crystal & space group & system & method & remark & result \\
\hline
orthorhombic Ge$_{7}$C & Amm2, #38 & +1.6% biaxial strain in the (001) plane, other dimensions held & hybrid DFT (HSE06) & - & calculated VBM–CBM gap 0.00 eV \\
monoclinic GaAl$_{3}$N$_{3}$As & Pm, #6 & - & DFT (r2SCAN) & - & N(E) within ~0.2 eV of E$_{F}$ 0.087 states/eV per atom \\
cinnabar (HgS) & P3$_{2}$21, #154 & -1.6% biaxial strain in the (11-20) plane & PBEsol+D3 & - & strain energy 3.861 meV/atom; mean in-plane normal stress in the tension-positive convention -1.938 GPa \\
tetragonal Ru$_{5}$Ge$_{2}$Si$_{3}$ & P4/mmm, #123 & - & DFT (r2SCAN) & - & calculated VBM–CBM gap 0.00 eV \\
cubic LiLuRuH$_{6}$ & F$\bar{4}$3m, #216 & - & PBEsol+SOC & - & calculated VBM–CBM gap 2.58 eV \\
TaIr & I41/amd & - & hybrid DFT (HSE06) & - & bulk elastic modulus 303 GPa \\
BaPb3F8 & Pm-3m & - & PET-MAD-S 1.6 (machine-learned potential) & - & ΔE$_{f}$ -3.00 eV per atom \\
tetragonal Cs$_{3}$RbCa$_{4}$As$_{2}$Sb$_{2}$ & I4mm, #107 & - & hybrid DFT (HSE06) & doubtful: it includes the strain energy of another functional's geometry & alloy formation enthalpy from the P4mm parent compounds Cs$_{2}$Ca$_{2}$AsSb and Rb$_{2}$Ca$_{2}$AsSb 1.824 meV/atom \\